Calculated properties

delafossite copper(I) gallium oxide
functional: DFT (PBEsol)
remark: doubtful
thermal expansion coefficient along the c axis at 300 K: 2.144 10⁻⁶/K